Simulation summary

the reaction Nb(NH$_{2}$)$_{4}$⁺(g) → Nb(NH$_{2}$)$_{3}$⁺(g) + NH$_{2}$(g) was studied in ωB97M-V//ωB97X-D3(BJ) (remark: not checked against measurements), where its D(0 K) equals 4.05 eV.
the dissociation of MoF$_{5}$Cl⁻ into MoF$_{5}$⁻ and Cl in the gas phase was studied in ωB97M-V//ωB97X-D3(BJ) (remark: not checked against measurements), where its D(0 K) equals 3.01 eV.
the gas-phase dissociation NbCl4(NHMe)⁺ → NbCl4 + NHMe⁺ (rearranged) was studied in ωB97M-V//ωB97X-D3(BJ) (remark: not checked against measurements; the ion is at best metastable), where its D(0 K) equals -0.37 eV.
Within ωB97M-V//ωB97X-D3(BJ), the dissociation of CuFCl⁻ into CuF⁻ and Cl in the gas phase (remark: not checked against measurements) is found to have a D(0 K) of 5.51 eV.
Within ωB97M-V//ωB97X-D3(BJ), the reaction ZnCl(NH$_{2}$)⁺(g) → ZnCl⁺(g) + NH$_{2}$(g) (remark: not checked against measurements) is found to have a D(0 K) of 2.98 eV.
the WBr3⁺ + Cl dissociation pathway of isolated WClBr3⁺ was studied in ωB97M-V//ωB97X-D3(BJ) (remark: not checked against measurements; a ground state's spin is unsure), where its D(0 K) equals 3.89 eV.
Within ωB97M-V//ωB97X-D3(BJ), the dissociation of Rh(O)H$_{2}$⁻ into Rh(O)H⁻ and H in the gas phase (remark: not checked against measurements; a ground state's spin is unsure) is found to have a D(0 K) of 2.79 eV.
the gas-phase dissociation AsH2(NMe2)⁺ → AsH(NMe2)⁺ + H was studied in ωB97M-V//ωB97X-D3(BJ) (remark: not checked against measurements), where its D(0 K) equals 1.86 eV.